DFT results

At the HSE06 on r2SCAN+rVV10 geometries level, h-BN-like bulk AlN (layers kept flat) with 8.33 cat.% In overall and alternating In-containing and In-free basal planes (σ = 0, Al44In4N48 supercell) (remark: not checked against measurements) shows an energy relative to the wurtzite-type (B4) structure of 280.1 meV per formula unit. According to LDA, B3-type GaN with Sc at 50% cation-site occupancy (0 GPa, Ga24Sc24N48 quasirandom supercell, single configuration) (remark: not checked against measurements) has an energy relative to the wurtzite-type (B4) structure of 96.7 meV per formula unit. At the r²SCAN level, layered hexagonal phase of GaN containing calcium at 4.17% and silicon at 4.17% of the cation sites, constrained to stay flat (0 GPa, Ga44Ca2Si2N48 quasirandom supercell, single configuration) (remark: not checked against measurements) shows an energy relative to the wurtzite-type (B4) structure of 478.8 meV per formula unit. At the LDA level, layered hexagonal (held flat) Al0.83Sc0.17N with Gd on 12.5% of the cation sites (stress-free, one quasi-random Al34Sc8Gd6N48 cell) (remark: not checked against measurements) shows an energy relative to the wurtzite-type (B4) structure of 118.0 meV per formula unit. At the r2SCAN+rVV10 level, layered hexagonal (held flat) GaN with Dy on 33.3% of the cation sites (stress-free, one quasi-random Ga32Dy16N48 cell) (remark: not checked against measurements) shows an energy relative to the wurtzite-type (B4) structure of 263.9 meV per formula unit. At the LDA level, rock salt Al0.67Sc0.33N with Mg on 2.08% of the cation sites and O on 2.08% of the anion sites (stress-free, one quasi-random Al31Sc16MgN47O cell) (remark: the same calculation in r2SCAN+rVV10 missed its lab check) shows an energy relative to the wurtzite-type (B4) structure of -1.4 meV per formula unit. At the r2SCAN+rVV10 level, layered hexagonal (held flat) Al0.75Sc0.25N with compensating vacancies on 4.17% of the cation sites and compensating vacancies on 4.17% of the N sites (0 GPa, Al34Sc12N46 quasirandom supercell, single configuration) (remark: not checked against measurements) shows an energy relative to the wurtzite-type (B4) structure of 66.5 meV per formula unit. According to r²SCAN, B3-type GaN with Gd at 50% cation-site occupancy (0 GPa, Ga24Gd24N48 quasirandom supercell, single configuration) (remark: not checked against measurements) has an energy relative to the wurtzite-type (B4) structure of 124.0 meV per formula unit. At the HSE06 on r2SCAN+rVV10 geometries level, layered hexagonal (held flat) AlN with In on 16.7% of the cation sites, with the dopants confined to every second basal plane (stress-free, Al40In8N48 cell) (remark: not checked against measurements) shows an energy relative to the wurtzite-type (B4) structure of 333.2 meV per formula unit. According to r²SCAN, B3-type Al0.75Sc0.25N with Lu at 4.17% cation-site occupancy (0 GPa, Al34Sc12Lu2N48 quasirandom supercell, single configuration) (remark: not checked against measurements) has an energy relative to the wurtzite-type (B4) structure of 111.3 meV per formula unit. According to LDA, layered hexagonal (held flat) AlN with Mg on 4.17% of the cation sites and Si on 4.17% of the cation sites (stress-free, one quasi-random Al44Mg2Si2N48 cell) (remark: not checked against measurements) has an energy relative to the wurtzite-type (B4) structure of 186.2 meV per formula unit. According to LDA, sphalerite-type AlN with Mg and Sn occupying 12.5% and 12.5% of the cation sublattice, respectively (0 GPa, Al36Mg6Sn6N48 quasirandom supercell, single configuration) (remark: not checked against measurements) has an energy relative to the wurtzite-type (B4) structure of 15.1 meV per formula unit. According to r²SCAN, a zb-AlN supercell whose cation sublattice is 2.08% zinc and whose anion sublattice is 2.08% oxygen (0 GPa, Al47ZnN47O quasirandom supercell, single configuration) (remark: not checked against measurements) has an energy relative to the wurtzite-type (B4) structure of 46.8 meV per formula unit. According to r2SCAN+rVV10, layered hexagonal (held flat) AlN with Yb on 25% of the cation sites (stress-free, one quasi-random Al36Yb12N48 cell) (remark: not checked against measurements) has an energy relative to the wurtzite-type (B4) structure of 203.9 meV per formula unit. At the LDA level, layered hexagonal Al0.75Sc0.25N doped with 8.33 cat% B, held flat (0 GPa, Al32Sc12B4N48 quasirandom supercell, single configuration) (remark: not checked against measurements) shows an energy relative to the wurtzite-type (B4) structure of 117.3 meV per formula unit. According to HSE06 on r2SCAN+rVV10 geometries, NaCl-type AlN with Sc substituting 16.7% of the cations (0 GPa, Al40Sc8N48 quasirandom supercell, single configuration) (remark: the same calculation in r2SCAN+rVV10 missed its lab check) has an energy relative to the wurtzite-type (B4) structure of 223.4 meV per formula unit. At the r2SCAN+rVV10 level, (Zn, Hf)-codoped GaN in the rocksalt structure (25% and 25% of cation sites, respectively) (0 GPa, Ga24Zn12Hf12N48 quasirandom supercell, single configuration) (remark: this method missed its lab check) shows an energy relative to the wurtzite-type (B4) structure of 354.2 meV per formula unit. At the HSE06 on r2SCAN+rVV10 geometries level, a zb-Al0.67Sc0.33N supercell whose cation sublattice is 4.17% calcium and whose anion sublattice is 4.17% oxygen (0 GPa, Al30Sc16Ca2N46O2 quasirandom supercell, single configuration) (remark: not checked against measurements) shows an energy relative to the wurtzite-type (B4) structure of 132.4 meV per formula unit. According to GGA-PBEsol, sphalerite-type GaN with Mg and Si occupying 12.5% and 12.5% of the cation sublattice, respectively (0 GPa, Ga36Mg6Si6N48 quasirandom supercell, single configuration) (remark: not checked against measurements) has an energy relative to the wurtzite-type (B4) structure of -18.1 meV per formula unit. According to LDA, (Mg, V)-codoped AlN in the rocksalt structure (4.17% and 2.08% of cation sites, respectively) (0 GPa, Al45Mg2VN48 quasirandom supercell, single configuration) (remark: the same calculation in r2SCAN+rVV10 missed its lab check) has an energy relative to the wurtzite-type (B4) structure of 164.2 meV per formula unit. According to HSE06 on r2SCAN+rVV10 geometries, layered hexagonal Al0.67Sc0.33N (layers constrained to be planar) doped with 6.25% Ca on the cation sublattice and charge-compensated by 2.08% vacancies on the N sublattice (0 GPa, Al29Sc16Ca3N47 quasirandom supercell, single configuration) (remark: not checked against measurements) has an energy relative to the wurtzite-type (B4) structure of 63.0 meV per formula unit. According to r²SCAN, layered hexagonal phase of AlN containing calcium at 25% and zirconium at 25% of the cation sites, constrained to stay flat (0 GPa, Al24Ca12Zr12N48 quasirandom supercell, single configuration) (remark: not checked against measurements) has an energy relative to the wurtzite-type (B4) structure of 117.2 meV per formula unit. According to r2SCAN+rVV10, rock salt Al0.83Sc0.17N with compensating vacancies on 2.08% of the cation sites and compensating vacancies on 2.08% of the N sites (stress-free, one quasi-random Al39Sc8N47 cell) (remark: this method missed its lab check) has an energy relative to the wurtzite-type (B4) structure of 154.9 meV per formula unit. At the r²SCAN level, sphalerite-type GaN with Ca and Ge occupying 16.7% and 16.7% of the cation sublattice, respectively (0 GPa, Ga32Ca8Ge8N48 quasirandom supercell, single configuration) (remark: not checked against measurements) shows an energy relative to the wurtzite-type (B4) structure of 31.5 meV per formula unit.